DFT results

cadmium(II) telluride [No. 216], under uniaxial tension along [100], all other stress components relaxed / r²SCAN (remark: past the first instability in r2SCAN) / shortest Cd-Te distance (among the unstrained crystal's neighbours, at the highest stress) 3.12 Å / longest Cd-Te distance (among the unstrained crystal's neighbours, at the highest stress) 3.12 Å